## OH-terminated anatase TiO2(001) (4.7 terminal OH nm⁻²), surface Ti atom (bonded to 5 O, and to F of the adsorbate; 1.5 Å below the adsorbate-free surface's top heavy atom) beside reacted HF (split into F (on Ti) and H (on O)), coverage 0.78 per nm²
r2SCAN+rVV10 results
remark: the real surface's full reconstruction is left out; other products may be lower
Ti-O bond length (min): 1.81 angstrom
longest Ti-O bond distance: 2.10 angstrom
r(Ti_surf–F_ads): 2.26 angstrom